* Sr3SSe2 (P-3m1, no. 164), neutral Se-on-S antisite (SeS), 24-atom supercell, referenced to the pure elements: HSE06 formation energy E_f 0.2 eV
* TaVO5 (Pmc21), neutral Cu interstitial, 28-atom cell, from the pure elements: GGA-PBEsol (remark: doubtful: it relaxed to a cell whose proportions differ from the given one's by over 8%) formation energy E_f 1.2 eV
* Fe2Te3Se (Pm, no. 6), neutral Se monovacancy (VSe), 24-atom supercell, referenced to the pure elements: r²SCAN formation energy E_f 3.2 eV
* RbH (rubidium hydride) (Pm-3m, no. 221), neutral H monovacancy (VH), rubidium-rich, 32 atoms/cell: PET-OMat-S (machine-learned potential) formation energy E_f 0.8 eV
* Ca2Ni3P4 (P-4m2), neutral Ni vacancy (site 2 of 3), 36-atom cell, from the pure elements: r²SCAN formation energy E_f 1.2 eV
* Hf2Zr2S3Se5 (P1, no. 1), neutral native Zr interstitial (Zr_i), 48-atom supercell, referenced to the pure elements: r2SCAN+D3(BJ) formation energy E_f -1.8 eV
* TaNb5As2P4 (P1), neutral As vacancy (site 1 of 2), 48-atom cell, from the pure elements: GGA-PBEsol formation energy E_f 4.0 eV
* Sr5SSe4 (I4/mmm, no. 139), neutral Se monovacancy (VSe) (site 1 of 2), 30-atom supercell, referenced to the pure elements: MACE-MPA-0+D3(BJ) (machine-learned potential) formation energy E_f 5.0 eV
* Y5InGa2 (I4/mcm), neutral O interstitial, 32-atom cell, from the pure elements: r²SCAN formation energy E_f -6.6 eV
* Zn2CrAl3O8 (R-3m, no. 166), neutral Al-on-Zn antisite (AlZn), 28-atom supercell, referenced to the pure elements: r²SCAN (remark: doubtful) formation energy E_f -0.9 eV
* SnSi2Ge3 (Pm, no. 6), neutral interstitial O atom (O_i), 24-atom supercell, referenced to the pure elements: r²SCAN (remark: doubtful: it includes the strain energy of another functional's geometry) formation energy E_f -2.5 eV
* PbCdSn2Se4 (Pmmm, no. 47), neutral Pb-on-Se antisite (PbSe) (next to 2 Cd and 4 Sn), 32-atom supercell, referenced to the pure elements: BEEF-vdW (remark: doubtful: it includes the strain energy of another functional's geometry) formation energy E_f 2.3 eV